Computed values

Within r2SCAN meta-GGA, Hg2Cd2S2TeSe [P4/mmm] is found to have a N(E) within ~0.2 eV of E_F of 0.266 states/eV per atom.
TiMo2Al2 [P4/mbm, tetragonal] was studied in DFT (PBEsol), where its N(E) within ~0.2 eV of E_F equals 0.386 states/eV per atom, its G_Hill equals 109.6 GPa, its isotropic Young's modulus in the Voigt–Reuss–Hill (VRH) scheme equals 272.5 GPa, its c11 equals 294.7 GPa, its c12 equals 118.8 GPa and its c13 equals 113.8 GPa.
Within PBEsol+SOC, CdCoOS [P4/nmm, tetragonal] is found to have a N(E) within ~0.2 eV of E_F of 0.865 states/eV per atom, a largest local spin magnetic moment μ_spin of 1.900 μB and a largest absolute orbital contribution to an atom's magnetic moment of 0.102 μB.
Within r2SCAN meta-GGA, hexagonal WC (-1.5% biaxial strain in the (11-20) plane) is found to have a N(E) within ~0.2 eV of E_F of 0.135 states/eV per atom, an elastic strain energy of 13.28 meV per atom and an average in-plane stress (tensile positive) of -13.92 GPa.